monoclinic HfO2 (P21/c), C on O's site next to a vacancy of O by HSE06 hybrid DFT (remark: C_O–v_O(+6) may not be converged) → total magnetic moment in charge state +6 0 μ_B
baddeleyite (ZrO₂), nearest-neighbor Hᵢ–F_O pair by HSE06 hybrid DFT → total magnetic moment in charge state +2 0 μ_B, total magnetic moment in charge state 0 0 μ_B
α-Al2O3 (R-3c), interstitial O by HSE06 hybrid DFT (remark: the host may rearrange around O_i(+2); another spin is within 0.1 eV) → total magnetic moment in charge state +2 2 μ_B
4H-SiC, nearest-neighbor Be_Si–B_C pair by HSE06 hybrid DFT (remark: B_C–Be_Si can rearrange into a lower defect) → total magnetic moment in charge state -1 0 μ_B, total magnetic moment in charge state -2 1 μ_B, total magnetic moment in charge state -3 0 μ_B
beta-Ga₂O₃ (C2/m), nearest-neighbor Mg_Ga–Ca_Ga pair by HSE06 hybrid DFT → total magnetic moment in charge state 0 0 μ_B, total magnetic moment in charge state -1 1 μ_B, total magnetic moment in charge state -2 0 μ_B
ordered Hf₀.₅Zr₀.₅O₂ (Pc), point defect W_Hf, modeled as an ordered alloy by HSE06 hybrid DFT (remark: some electrons of W_Hf(-3) may be the host's own) → total magnetic moment in charge state -3 1 μ_B